Calculated properties

Crystal & Symmetry & Functional & Calculated E_g [eV] & lab value \\
\hline
TiO & #221 & HSE06 & 0.00 & - \\
La2Cm4O11 & P21/c & r2SCAN & 0.00 & - \\
NaCu5S3 & Cmcm & r2SCANh & 0.78 & NaCu5S3 (P6322): optical gap = 0.49 eV (hydrothermally synthesised, diffuse reflectance) \\
EuZn15Ge16As24P8 & P1 & HSE06 & 1.14 & - \\
Ir₂Mo₃O₁₂ & #167 & HSE06 & 2.78 & - \\
NbCl₄ & #139 & G0W0 with spin-orbit coupling & 1.86 & - \\
ε-Cu3Sn & Pmmn & r2SCAN+rVV10 & 0.00 & Cu3Sn (phase not stated): band gap = 0 eV (a metal, no gap) \\
Ba₃SnO & #194 & r2SCAN+rVV10 & 0.27 & - \\